Calculations on SrCuSeF (space group P4/nmm, No. 129) with r2SCAN yield a density ρ of 5.71 g/cm³, an energy above the convex hull of competing phases of -14 meV per atom and an atomisation energy per atom of 4.53 eV per atom.

Calculations on Ba2Bi2O5 (space group P21/c) with HSE06 with spin-orbit coupling where it matters, over all directions yield an electron effective mass m* of 0.61 m₀.